Crystal & Case & Theory & Remark & log10 k_fwd (s⁻¹) at 200 °C & log10 k_fwd (s⁻¹) at 300 °C & log10 k_fwd (s⁻¹) at 400 °C \\
\hline
reaction CCHC* → CHC* + C* on Ru(0001) precovered with 3.9 CN per nm² & 1.02 nm² cell & harmonic transition-state theory on rev-vdW-DF2 & this method missed its lab check on clean surfaces' barriers; the layer rearranges into a higher form than its reference, and a lower one may exist & 1.9 & 3.9 & 5.4 \\